Formula; System; Theory; Remark; Result
isolated system of one neutral nickel atom and one neutral molybdenum atom; lowest state found, referenced to the free atoms; scalar-relativistic r²SCAN; not checked against measurements; "pair potential V(r) at r = 0.25 Å 11869.7 eV; pair potential V(r) at r = 0.3 Å 7604.7 eV; pair potential V(r) at r = 0.35 Å 5099.0 eV; pair potential V(r) at r = 0.4 Å 3546.2 eV; pair potential V(r) at r = 0.45 Å 2523.3 eV; pair potential V(r) at r = 0.5 Å 1846.2 eV"
an isolated pair of neutral Sc and Mn atoms; lowest electronic state found, relative to the separate atoms; scalar-relativistic LDA; not checked against measurements; "pair potential V(r) at r = 1.8 Å -2.978 eV; pair potential V(r) at r = 2 Å -2.839 eV"
isolated system of one neutral lithium atom and one neutral silver atom; lowest state found, referenced to the free atoms; scalar-relativistic Hartree-Fock; not checked against measurements; "pair potential V(r) at r = 0.8 Å 71.15 eV; pair potential V(r) at r = 0.9 Å 45.53 eV; pair potential V(r) at r = 1 Å 29.15 eV; pair potential V(r) at r = 1.1 Å 18.84 eV; pair potential V(r) at r = 1.2 Å 12.40 eV; pair potential V(r) at r = 1.3 Å 8.294 eV"
isolated system of one neutral silver atom and one neutral lanthanum atom; lowest state found, referenced to the free atoms; scalar-relativistic ωB97M-V; not checked against measurements; "pair potential V(r) at r = 0.8 Å 709.2 eV; pair potential V(r) at r = 0.9 Å 441.7 eV; pair potential V(r) at r = 1 Å 273.6 eV; pair potential V(r) at r = 1.1 Å 170.7 eV; pair potential V(r) at r = 1.2 Å 108.1 eV; pair potential V(r) at r = 1.3 Å 69.59 eV"